Calculated properties

[r2SCAN] InGaZnO4 quenched into the amorphous state at 3 K ps⁻¹, Ga atom (bonded to 4 O; 2.69 Å from the defect) at interstitial H (charge -1; as a hydroxyl; nearest metals Ga at 2.4 Å, In at 2.7 Å, Ga at 2.7 Å, In at 2.9 Å and Ga at 3.2 Å) (remark: not checked against measurements; a learned potential made the glass; it may ionize in a larger cell; metals trap two of the electrons, and in HSE06 such forms are almost never as stable as charge +1; without the cell's charged background, about 0.2 eV higher per unit of positive charge; with the core hole its sign may differ): Ga 1s binding energy shift in the initial-state approximation, relative to the Ga mean in the pristine film = 0.10 eV, Ga 1s BE shift (initial state only, same atom, defective minus pristine) = 0.07 eV
[r2SCAN] Ga2O3 in the amorphous state, Ga atom (with a share of the trapped electrons; neighbours O at 1.87, 1.87 and 1.97 Å; nearest metal Ga at 2.45 Å; 1.27 Å from the defect) at an O vacancy (charge 0; the missing O was bonded to 3 Ga; nearest metals Ga at 1.3 Å, Ga at 1.7 Å, Ga at 3.0 Å, Ga at 3.2 Å and Ga at 3.3 Å) (remark: not checked against measurements; a learned potential made the glass; includes a lasting rearrangement of the glass; with the core hole its sign may differ): Ga 1s binding energy shift in the initial-state approximation, relative to the Ga mean in the pristine film = 0.41 eV, Ga 1s BE shift (initial state only, same atom, defective minus pristine) = 0.57 eV